First-principles data

formula  symmetry  theory  result
LaGaAl₂  Cmcm, #63  r2SCAN meta-GGA  elastic constant C44 70.5 GPa; elastic constant C55 54.1 GPa; elastic constant C66 29.8 GPa
PbU₂Se₅  P2₁/c, #14  r2SCAN+rVV10  mean net atomic charge of Pb from Bader analysis 1.03 e; mean net atomic charge of U from Bader analysis 1.98 e; mean net atomic charge of Se from Bader analysis -1.00 e
C₂₆H₁₈Br₄CuN₄O₂  P-1, #2  r2SCAN+rVV10  effective DOS N_v (T = 300 K) 2.3e+20 cm^-3; E(VB) − E(VB−1) in the spin channel of the valence-band maximum 0.17 eV; absolute energy difference between the majority- and minority-spin VBMs 0.01 eV
Ag₅Se₂F₂  C2/m, #12  r2SCAN meta-GGA  calculated E_g 0.00 eV
β-magnesium silver antimonide  -  r2SCAN meta-GGA  mean Bader atomic volume of magnesium 7.1 Å3; mean Bader atomic volume of silver 21.2 Å3; mean Bader atomic volume of antimony 38.3 Å3
Y4PSe2  R-3m  r2SCAN+rVV10  V_zz at the P nucleus 0.72 ×10²¹ V/m²; EFG asymmetry parameter η at the P site 0.00; V_zz at the Se nucleus 0.70 ×10²¹ V/m²; EFG asymmetry parameter η at the Se site 0.00
Sr2Rh4CuSn3  P-4m2  r2SCAN meta-GGA  mean net atomic charge of Sr from Bader analysis 1.41 e; mean net atomic charge of Rh from Bader analysis -0.88 e; mean net atomic charge of Cu from Bader analysis -0.04 e; mean net atomic charge of Sn from Bader analysis 0.25 e
Y6Al2ON  Fm-3m  r2SCAN meta-GGA  Drude plasma frequency 3.37 eV; RMS Fermi velocity 4.41 ×10⁵ m/s; ρλ 20.0 ×10⁻¹⁶ Ω m²
AgIn₄Ga  I4/mcm, #140  r2SCAN meta-GGA  mean net atomic charge of Ag from Bader analysis -0.34 e; mean net atomic charge of In from Bader analysis 0.15 e; mean net atomic charge of Ga from Bader analysis -0.28 e
Ca₆Sn₂NF  Fm-3m, #225  r2SCAN meta-GGA  VB1–VB2 splitting 0.00 eV
NbMnIr₂  P4/mmm, #123  r2SCAN meta-GGA  CIELAB lightness L* 81; CIELAB a* -1; CIE 1976 b* coordinate -1; C* 1
Zr₂TiRh₄As₄  Pm, #6  r2SCAN meta-GGA  mean Bader atomic volume of zirconium 13.5 Å3; mean Bader atomic volume of titanium 10.6 Å3; mean Bader atomic volume of rhodium 18.1 Å3; mean Bader atomic volume of arsenic 19.2 Å3